First-principles data

low-density a-InGaZnO4 (ρ = 5.53 g/cm³), Ga atom (bonded to 4 O; 3.05 Å from the defect) at an O vacancy holding one H (charge -1; as H on metal; the missing O was bonded to 1 Ga and 2 Zn; nearest metals Ga at 1.8 Å, Zn at 2.1 Å, Zn at 2.6 Å, In at 2.9 Å and Ga at 3.1 Å) by HSE06 on r2SCAN geometries (remark: such values missed their lab check; a learned potential made the glass; the structure isn't a minimum in HSE06; it may ionize in a larger cell; metals trap two of the electrons, and in HSE06 such forms are almost never as stable as charge +1; includes a lasting rearrangement of the glass) -> nuclear quadrupole coupling constant C_Q of ⁷¹Ga -13.2 MHz
glassy Ga2O3, Ga atom (bonded to 4 O at 1.85 to 1.89 Å), melt-quench model no. 3, without defects by HSE06 on r2SCAN geometries (remark: such values missed their lab check; a learned potential made the glass) -> nuclear quadrupole coupling constant C_Q of ⁷¹Ga 2.3 MHz
amorphous indium gallium zinc oxide with an atomic ratio of In:Ga:Zn = 1:3:2, Ga atom (neighbours O at 1.86, 1.89, 1.95 and 2.11 Å; H at 1.70 Å; nearest metal Zn at 2.87 Å; 1.7 Å from the defect) at an O vacancy holding one H (charge -1; as H on metal; the missing O was bonded to 3 Ga and 1 Zn; nearest metals Ga at 2.0 Å, Ga at 2.2 Å, Ga at 2.4 Å, Zn at 2.4 Å and Ga at 3.0 Å) by LAK on r2SCAN geometries (remark: such values missed their lab check; a learned potential made the glass; it may ionize in a larger cell; metals trap two of the electrons, and in HSE06 such forms are almost never as stable as charge +1; includes a lasting rearrangement of the glass) -> nuclear quadrupole coupling constant C_Q of ⁷¹Ga 9.1 MHz, EFG tensor asymmetry 0.34
amorphous indium gallium zinc oxide with an atomic ratio of In:Ga:Zn = 1:2:1, Ga atom (bonded to 5 O; 2.50 Å from the defect) at interstitial H (charge +1; as a hydroxyl; nearest metals Ga at 2.5 Å, In at 2.7 Å, Zn at 2.7 Å, In at 2.9 Å and Ga at 2.9 Å) by DFT-r2SCAN (remark: such values missed their lab check; a learned potential made the glass) -> nuclear quadrupole coupling constant C_Q of ⁷¹Ga -21.1 MHz, EFG tensor asymmetry 0.72
non-crystalline In-Ga oxide of metal composition In:Ga = 1:5, Ga atom (bonded to 4 O; 3.40 Å from the defect) at an O vacancy (charge 0; the missing O was bonded to 1 In and 2 Ga; nearest metals In at 1.5 Å, Ga at 1.8 Å, Ga at 2.5 Å, Ga at 3.4 Å and Ga at 3.7 Å) by LAK on r2SCAN geometries (remark: such values missed their lab check; a learned potential made the glass) -> nuclear quadrupole coupling constant C_Q of ⁷¹Ga 16.9 MHz